First-principles data

Calculations on a sheet of AlOCl with PBEsol yield an electron affinity of 2.0 eV.
With PBE, we obtain for a two-dimensional crystal of ordered Mo0.25W0.75Se2 (biaxial strain ε∥ = +1%) an electron affinity of 3.8 eV.
With PBEsol, we obtain for a two-dimensional crystal of molybdenum selenide MoSe2 (+2.4% in-plane uniaxial strain perpendicular to the shortest lattice vector) an electron affinity of 3.9 eV.
With PBE, we obtain for a sheet of GeS2 (-0.8% biaxial strain in its plane) an electron affinity of 4.2 eV.
With PBEsol, we obtain for a sheet of ScFeCl6 (+1% biaxial strain in its plane) an electron affinity of 6.6 eV.
With PBE, we obtain for a two-dimensional crystal of MoSSe (remark: doubtful) an electron affinity of 3.6 eV.
With PBEsol, we obtain for a two-dimensional crystal of NbSeSBr2 an electron affinity of 3.8 eV.
With LDA, we obtain for a sheet of MoWS4 an electron affinity of 4.4 eV.
With HSE06, we obtain for a two-dimensional crystal of HfSnS2Se2 (biaxial strain ε∥ = +3%) an electron affinity of 6.3 eV.
With r²SCAN, we obtain for a two-dimensional crystal of copper tungsten sulfide Cu2WS4 (biaxial strain ε∥ = +1%) an electron affinity of 4.1 eV.
With PBEsol, we obtain for a two-dimensional crystal of ordered W0.5Mo0.5Se2 an electron affinity of 5.0 eV.
With HSE06, we obtain for a two-dimensional crystal of GeSb2SeTe3 (biaxial strain ε∥ = -1.2%) (remark: doubtful) an electron affinity of 4.4 eV.
Calculations on a two-dimensional crystal of SbNbC2 (-2.4% in-plane uniaxial strain perpendicular to the shortest lattice vector) with PBE+SOC (remark: doubtful) yield an electron affinity of 5.1 eV.
Calculations on a two-dimensional crystal of InAsSTe2 with PBE (remark: doubtful) yield an electron affinity of 5.7 eV.
Calculations on a two-dimensional crystal of zirconium tin sulfide ZrSnS4 (uniaxial strain of +2% in the sheet plane, transverse to the shortest primitive vector, no Poisson relaxation) with HSE06 yield an electron affinity of 6.1 eV.
With PBEsol, we obtain for a two-dimensional crystal of ordered InSe0.5S0.5 (biaxial strain ε∥ = -1.2%) (remark: doubtful) an electron affinity of 4.4 eV.
Calculations on a two-dimensional crystal of molybdenum sulfide MoS2 (fixed MoSe2 cell) with PBE yield an electron affinity of 4.9 eV.
Calculations on a two-dimensional crystal of ordered In0.5Ga0.5Se with TPSS (remark: doubtful) yield an electron affinity of 4.3 eV.
With PBEsol, we obtain for a sheet of NbReS4 (+2.4% biaxial strain in its plane) an electron affinity of 4.7 eV.
With r²SCAN, we obtain for a two-dimensional crystal of AsSbSeTe2 an electron affinity of 4.2 eV.
Calculations on a sheet of Sb3InSe2Te4 (+1.5% uniaxial strain in its plane, at right angles to a shortest lattice vector) with PBE (remark: doubtful) yield an electron affinity of 4.5 eV.
With LAK, we obtain for a two-dimensional crystal of GeS (remark: doubtful: it relaxed to a cell whose proportions differ from the given one's by over 8%) an electron affinity of 3.2 eV.
Calculations on a two-dimensional crystal of Zr2S2SeTe with PBE (remark: doubtful) yield an electron affinity of 5.0 eV.
Calculations on a sheet of In3GaSe4 (+1% biaxial strain in its plane) with HSE06@PBE (remark: doubtful) yield an electron affinity of 4.1 eV.